Mo3ReS4Te4 (Pm), neutral S self-interstitial (S_i), supercell of 24 atoms by PBE+D3(BJ) => largest shift of a host atom 0.348 Å
InGaAlN3 (P3m1), neutral N self-interstitial (N_i), supercell of 36 atoms by GGA-PBE => largest shift of a host atom 0.674 Å
La4Ti3O12 (R-3), neutral H interstitial defect (H_i), supercell of 38 atoms by GGA-PBE => largest shift of a host atom 0.233 Å
rock-salt RbBr (Fm-3m), neutral Rb interstitial, 32-atom cell by GGA-PBEsol => largest shift of a host atom 0.497 Å
La5Sb3 (P63/mcm), neutral La interstitial, 32-atom cell by r²SCAN (remark: doubtful: the result may have an error that comes from the set-up or the analysis) => largest shift of a host atom 2.349 Å
SnSiC2 (P3m1), neutral H interstitial defect (H_i), supercell of 32 atoms by GGA-PBEsol => largest shift of a host atom 0.201 Å
Y2Sc3N5 (R-3m), neutral Y self-interstitial (Y_i), supercell of 30 atoms by GGA-PBEsol => largest shift of a host atom 0.506 Å
Si2GeSn (Pmm2), neutral Ge self-interstitial (Ge_i), supercell of 32 atoms by GGA-PBEsol => largest shift of a host atom 0.175 Å